First-principles data

TaNbN (Cm), -1.5% biaxial strain in the (001) plane by r2SCAN -> volume 13.2 Å³/atom
Hg2CdMgSe4 (P3m1) by MS2 (remark: doubtful: it includes the strain energy of another functional's geometry) -> energy of formation -0.56 eV/atom